Q: What does r2SCAN meta-GGA give for Al$_{3}$CoZr$_{2}$ (R-3m, #166)?
A: The net magnetization is 0.0 μB/atom.

Q: What does DFT (PBEsol) give for ScLaGe (I4/mmm, #139)?
A: The mass per unit volume is 5.72 g/cc, the energy relative to competing phases is 9 meV per atom and the electronic DOS g(E$_{F}$) is 1.35 per eV per atom.

Task: estimate the HSE06 hybrid DFT result for GaO (Imm2).
Answer: theoretical band gap E$_{g}$ 2.8 eV

Task: estimate the r2SCAN meta-GGA result for Al2Te3 (Cc).
Answer: volume per atom 33 A^3/atom

Task: estimate the r2SCAN meta-GGA result for Al$_{8}$Cr$_{4}$Ho (I4/mmm, #139).
Answer: shear elastic modulus 87 GPa and elastic modulus 201 GPa

Task: estimate the r2SCAN meta-GGA result for Pt5Te4 (P21/c).
Answer: shear elastic modulus 41 GPa and elastic modulus 110 GPa

Q: What does r2SCAN+rVV10 give for Sr2CuSi (R3m)?
A: The shear elastic modulus is 13 GPa and the elastic modulus is 33 GPa.

Q: What does r2SCAN meta-GGA give for RuZr$_{3}$ (P4/mmm, #123)?
A: The mass per unit volume is 7.73 g/cc, the energy relative to competing phases is 43 meV per atom, the cohesive energy is 6.16 eV per atom and the electronic DOS g(E$_{F}$) is 0.87 per eV per atom.

Q: What does r2SCAN meta-GGA give for ReTa$_{8}$Ga$_{7}$F$_{48}$ (P1, #1)?
A: The theoretical smallest direct gap is 1.21 eV.

Q: What does r2SCAN meta-GGA give for SrPd4Sb2 (P42/mnm)?
A: The bulk modulus B is 107 GPa.

Task: estimate the r2SCAN meta-GGA result for ZnYGe (P6$_{3}$/mmc, #194).
Answer: mass per unit volume 6.24 g/cc, energy relative to competing phases -68 meV per atom, cohesive energy 3.93 eV per atom and electronic DOS g(E$_{F}$) 0.18 per eV per atom

Task: estimate the r2SCAN meta-GGA result for HfGd$_{2}$N$_{3}$ (P-3m1, #164).
Answer: bulk modulus B 196 GPa